Calculated properties

SevenNet-0 (machine-learned potential) run on Hf9Zr13Ta2N24 in P31m, middle pair finished: interaction energy of the pair (negative for attraction) = -0.064 eV
DFT-PBEsol run on Sm₃SbO₃ in C2/m, (001) facet, 10.5 Å slab finished: surface energy = 0.84 J/m²
DFT (LDA) run on Co₂LaBP in I4mm, La-site Y (Y_La), 1/5 substitution finished: density of states within about 0.4 eV of the Fermi level = 0.613 states/eV per atom
rMS-RPBEl run on TiSb₄ in Cmmm finished: density of states within about 0.4 eV of the Fermi level = 0.717 states/eV per atom
DFT-r2SCAN run on Al (aluminium), (101̄1) thin film, thickness ~11 Å, Co replacing the outermost Al atoms finished: work function = 4.49 eV
DFT-PBEsol run on TiAg₂MgSe₄ in I4̄ finished: theoretical band gap = 1.01 eV
BEEF-vdW run on NbVO₄ in Cmm2 finished: theoretical band gap = 0.00 eV
TASK run on HfGeO₄ (hafnium germanate) in P4̄2₁m, Ge-site Ga (Ga_Ge), 1/4 substitution finished: theoretical widest gap near the Fermi level = 4.608 eV, theoretical gap between filled and empty levels = 0.000 eV